## tetragonal Ta4NbGe3 (I4/mcm, No. 140)
DFT (r2SCAN) results
theoretical energy gap: 0.0 eV

## monoclinic Ba2ZnO3 (C2/c, No. 15)
r2SCANh results
remark: without LO-TO splitting
highest-frequency Γ mode without LO–TO splitting: 620 cm-1

## Mg2PtGa (P63/mmc)
Meep, on r2SCAN results
dense L/S contrast of the mask: 95.0 %
mask ΔBF between two pitches: 11.2 nm

## orthorhombic La2SnO5 (Pnma, No. 62), (013) facet
DFT (r2SCAN) results
surface energy σ: 0.8 J/m^2

## monoclinic Ni8Rh3 (C2/m, No. 12), (31-2) facet
DFT (r2SCAN) results
E_vac − EF: 4.9 eV

## NiAs-type TiS
r2SCAN+rVV10 results
rigidity modulus: 87 GPa
tensile modulus: 218 GPa

## cubic ZnO (F-43m, No. 216)
r2SCAN+rVV10 results
piezoelectric d coefficient for hydrostatic loading: 0.0 pC/N
highest piezoelectric charge constant in shear: 14.2 pC/N
highest piezoelectric coupling k² for thickness-shear vibration: 13.9 %

## cubic GaNb3N4 (Pm-3m, No. 221)
DFT (PBEsol) results
rigidity modulus: 58 GPa
tensile modulus: 164 GPa

## tetragonal Cd2GeTe4 (I-4, No. 82)
r2SCAN+rVV10 results
atomic volume: 33 A^3/atom

## TaW5 (Cmmm), (331) surface
DFT (r2SCAN) results
surface energy σ: 3.7 J/m^2

## monoclinic FePS (P21/c, No. 14)
HSE06, without spin-orbit coupling results
theoretical energy gap of the photodiode's absorbing layer: 1.19 eV

## monoclinic Cu2SiTe3 (Cc, No. 9)
Boltzmann equation in r2SCAN+rVV10 results
ratio of κL in the most conductive direction to that in the least conductive at 300 K (Boltzmann transport, r²SCAN): 1.07
smallest principal value of the lattice thermal conductivity tensor at 300 K from the Boltzmann transport equation with r²SCAN: 6.78 W/(m·K)
mean relative spectral width of the phonon modes at 300 K from Boltzmann transport theory at the r²SCAN level: 1.20 %
average κ_lat (r2SCAN+vdW, 300 K): 7 W/(m·K)

## orthorhombic Sr2Ga6O11 (Pnnm, No. 58)
PBE0 results
net magnetic moment μ: 0.0 μB per atom

## baddeleyite-type NbON (P21/c, No. 14)
hybrid DFT (HSE06) results
300 K lattice thermal conductivity (LTC) along a from the Peierls–Boltzmann equation using HSE06: 20.07 W/(m·K)
HSE06 phonon thermal conductivity in the b direction at 300 K from Boltzmann transport theory: 21.20 W/(m·K)
lattice thermal cond. κ_latt ∥ c (T = 300 K, HSE06, Boltzmann eq.): 20.23 W/(m·K)
MFP below which phonons contribute 50% of κ_lat at 300 K (HSE06, BTE): 53.0 nm
directionally averaged lattice thermal conductivity κL of the isotopically pure crystal at 300 K from the HSE06 phonon BTE: 20.57 W/(m·K)
relative weight of the four-phonon channel in the scattering of phonons that carry heat, from HSE06-based Boltzmann transport at 300 K: 2.4 %

## tetragonal Cu2CdO4 (I41/a, No. 88)
Boltzmann equation in r2SCAN+U results
coherence fraction κC/κL at 300 K (r2SCAN+U, BTE): 4.00 %
ratio of maximum to minimum directional lattice thermal conductivity at 300 K from the Boltzmann transport equation with r2SCAN+U: 1.26
r2SCAN+U BTE phonon thermal conductivity κph in the direction of poorest heat conduction at 300 K: 8.50 W/(m·K)
average phonon linewidth-to-frequency ratio at 300 K from the Boltzmann transport equation with r2SCAN+U: 1.50 %
average κ_lat (r2SCAN+U, 300 K): 9.20 W/(m·K)

## rhombohedral Ag3NSeO3 (R3c, No. 161)
hybrid DFT (HSE06) results
theoretical lowest direct bandgap: 1.97 eV
theoretical fundamental gap including spin–orbit effects: 1.80 eV